Within LAK on r2SCAN geometries, an O atom (bonded to 1 In, 1 Ga and 1 Zn at 1.83 to 2.05 Å) in amorphous In-Ga-Zn oxide (In:Ga:Zn = 1:3:2) (defect-free, quenched sample 1) (remark: such values missed their lab check; a learned potential made the glass) is found to have a quadrupole coupling C_Q of ¹⁷O of 5.01 MHz.